Simulation summary

Within MS2, WMoAl10 [#149] (at p = 4 GPa) is found to have a calculated band gap of 0.00 eV. W2MoSi6 [#21] (under biaxial strain of -1.2% in the (100) plane) was studied in DFT-PBEsol, where its longest distance from Si to its first shell of neighbours equals 2.672 Å and its strain normal to the (100) plane equals 0.616 %. HfSiC2 [P63mc] was studied in DFT-PBE, where its volume equals 13.3 Å³ per atom. Within DFT-HSE06, copper(I) bromide (CuBr) [#186] is found to have a calculated band gap of 2.26 eV. As measured, CuBr (phase not stated) has a band gap of 3.07 eV (low temperature, exciton energy plus binding energy, exciton spectroscopy). Cs2Sb2Fe2O7 [#164] was studied in PBE+U, where its lattice constant a equals 6.012 Å and its lattice constant c equals 9.174 Å. Within PBE+U, Sr4MnWO8 [#65] is found to have a lattice constant a of 5.719 Å, a lattice constant b of 12.83 Å and a lattice constant c of 5.743 Å. ThIrGa [P-62m] was studied in MACE-MPA-0 (machine-learned potential), where its volume equals 20.6 Å³ per atom. Si5C3Ge2 [P3m1] was studied in PET-MAD-S 1.6 (machine-learned potential), where its elastic constant C11 equals 221.1 GPa, its elastic constant C12 equals 69.17 GPa, its elastic constant C13 equals 71.61 GPa, its elastic constant C33 equals 230.6 GPa and its elastic constant C44 equals -25.55 GPa.